compound; symmetry; case; functional; remark; conduction-band effective mass [mₑ]
PbTiGe2O7; C2; -; r2SCAN meta-GGA; doubtful; 3.12
SnTeS4; P2/m; -; HSE06+D3; -; 0.45
C6H18Cr2N12; R-3; at 1 GPa; DFT-LDA; doubtful; 4.75
Tl2PbMo2O8; R-3m; -; AM05; doubtful; 1.71
Zn8SeTe7; R3m; -; DFT (PBEsol); -; 0.11
CH4N2S; P-421m; -; r2SCAN meta-GGA; -; 1.76
TeBr3; Cm; -; rev-vdW-DF2; doubtful; 1.77
C4H4O2; P-1; at 1 GPa; rVV10; -; 3.00